Au2ZnGa2 (#194) was studied in DFT-r2SCAN, where its ΔHf equals -0.19 eV per atom. Within derived from a search for surface states (r²SCAN+rVV10), Ga7AlAs8 (#216) is found to have a surface band gap as a percentage of the bulk gap at the semi-local level of 100 %. Mg2In2Se5 (#164) was studied in DFT-HSE06, where its calculated smallest direct gap equals 1.45 eV. A neutral O-site vacancy (V_{O}) in ZnFeRhO4 (#74) was studied in r²SCAN+U, where its change in net magnetic moment per vacancy equals 0.00 μB. PbSn3Te4 (#221) was studied in r²SCAN+rVV10, where its K0 equals 46 GPa. AgMg2GaTe4 (#121) was studied in G0W0 from r²SCAN (with r²SCAN's spin-orbit coupling added), where its calculated lowest direct energy gap at the G0W0 level including spin–orbit interaction equals 2.32 eV and its calculated difference between the direct and fundamental band gaps (G0W0+SOC) equals 0.00 eV. The (100) surface plane of A15 Nb3Pb (#223) was studied in DFT-r2SCAN (remark: on (100), next to Nb), where its dissociative adsorption barrier of gas-phase CH4 (r2SCAN) equals 0.088 eV, its r2SCAN activation energy for dissociation of adsorbed CH4 equals 0.29 eV, its ETS for CH4 dissociation in r2SCAN equals 0.09 eV and its energy of dissociatively adsorbed CH4 with adjacent fragments, using the r²SCAN functional equals -1.65 eV. YSc3O6 (P21/m) was studied in SCAN, where its net spin moment equals 0.00 μB/atom.